{"formula": "Sc2YSb3", "sg": "I4/mmm", "xc": "vdW-DF-cx", "energy of formation [eV/atom]": -1.07}
{"formula": "ZnPtRhTi", "sg": "I-4m2", "xc": "MACE-MPA-0 (machine-learned potential)", "energy of formation [eV/atom]": -0.76}
{"formula": "SrHfO3", "sg": "Cmcm", "expt.": "SrHfO3 (monoclinic): formation enthalpy = -1783.6 kJ/mol, or -3.6972 eV/atom (298 K)", "xc": "r²SCAN", "energy of formation [eV/atom]": -3.75}
{"formula": "Na2AgBiS4", "sg": "P2", "xc": "PET-OMAD-S (machine-learned potential)", "energy of formation [eV/atom]": -0.52}
{"formula": "VMoSi3C5", "sg": "P3m1", "xc": "r²SCAN+rVV10", "remark": "doubtful: it includes the strain energy of another functional's geometry", "energy of formation [eV/atom]": -0.05}
{"formula": "Hg2PbSTe2", "sg": "P3m1", "xc": "PBEsol", "energy of formation [eV/atom]": -0.19}
{"formula": "PbHf5", "sg": "Cmmm", "xc": "HSE06", "energy of formation [eV/atom]": -0.05}
{"formula": "PtW3S6Se2", "sg": "C2/m", "xc": "r²SCAN+rVV10", "energy of formation [eV/atom]": -0.55}
{"formula": "HfSTe", "sg": "P2/m", "xc": "rev-vdW-DF2", "energy of formation [eV/atom]": -1.26}
{"formula": "Pt9CrTi2", "sg": "P4/mmm", "xc": "r²SCAN", "remark": "doubtful: it includes the strain energy of another functional's geometry", "energy of formation [eV/atom]": -0.74}
{"formula": "Sn4Mn", "sg": "Fmmm", "xc": "MACE-MPA-0 (machine-learned potential)", "energy of formation [eV/atom]": 0.05}
{"formula": "ZnPt4Sc5", "sg": "P4/mmm", "xc": "MS-PBEl", "remark": "doubtful: it includes the strain energy of another functional's geometry", "energy of formation [eV/atom]": -1.09}
{"formula": "Cu2BeGeS4", "sg": "Ama2", "xc": "r²SCAN", "energy of formation [eV/atom]": -0.60}
{"formula": "WOBr2I2", "sg": "P-1", "case": "P-1-type order, 71% pairs of dissimilar atoms", "xc": "rev-vdW-DF2", "energy of formation [eV/atom]": -1.04}
{"formula": "NbOBr2I", "sg": "C2", "xc": "mBEEF", "remark": "doubtful: it includes the strain energy of another functional's geometry", "energy of formation [eV/atom]": -1.48}
{"formula": "Cd2SrP2", "sg": "P-3m1", "xc": "WC", "remark": "doubtful: it includes the strain energy of another functional's geometry", "energy of formation [eV/atom]": -0.61}
{"formula": "BiRuPb2O6", "sg": "Fm-3m", "xc": "PBEsol", "energy of formation [eV/atom]": -1.01}
{"formula": "PuTe", "sg": "Pm-3m", "xc": "BLYP", "energy of formation [eV/atom]": -1.09}
{"formula": "Sn2BiScCa2O9", "sg": "Cmmm", "xc": "r²SCAN", "energy of formation [eV/atom]": -2.35}
{"formula": "Cu2NF", "sg": "I41/amd", "xc": "r²SCAN", "remark": "doubtful", "energy of formation [eV/atom]": -0.21}
{"formula": "Al2In2NAs3", "sg": "Pmm2", "xc": "PBEsol", "energy of formation [eV/atom]": -0.31}
{"formula": "RuV5Si2", "sg": "P-4m2", "xc": "PBEsol", "energy of formation [eV/atom]": -0.63}
{"formula": "Pb2Rh3Ba", "sg": "P6/mmm", "xc": "rev-vdW-DF2", "remark": "doubtful: it includes the strain energy of another functional's geometry", "energy of formation [eV/atom]": 0.08}
{"formula": "AuSrSi2", "sg": "Cmcm", "xc": "SevenNet-0 (machine-learned potential)", "energy of formation [eV/atom]": -0.49}
{"formula": "CoLiCs2C6N6", "sg": "Fm-3m", "xc": "r²SCAN", "energy of formation [eV/atom]": -0.31}
{"formula": "PbSr2Ba2GeS8", "sg": "Pm", "xc": "rVV10", "remark": "doubtful: it includes the strain energy of another functional's geometry", "energy of formation [eV/atom]": -1.45}
{"formula": "C5H8NO3PSe", "sg": "P21/c", "xc": "PBEsol+D3", "remark": "doubtful: it includes the strain energy of another functional's geometry", "energy of formation [eV/atom]": -0.57}
{"formula": "EuHg", "sg": "R-3m", "xc": "HSE06", "remark": "doubtful: it includes the strain energy of another functional's geometry", "energy of formation [eV/atom]": -0.36}
{"formula": "ReLaK2N4", "sg": "I-4", "xc": "TM", "remark": "doubtful: it includes the strain energy of another functional's geometry", "energy of formation [eV/atom]": -0.54}
{"formula": "Ga4BPAs4", "sg": "Imm2", "xc": "PET-OMAD-S (machine-learned potential)", "energy of formation [eV/atom]": -0.17}
{"formula": "ZnMnIn2F6", "sg": "Fm-3m", "xc": "N12", "remark": "doubtful: it includes the strain energy of another functional's geometry", "energy of formation [eV/atom]": -2.06}
{"formula": "Hg2GeSiAs4", "sg": "P1", "xc": "PET-OMAD-S (machine-learned potential)", "energy of formation [eV/atom]": 0.08}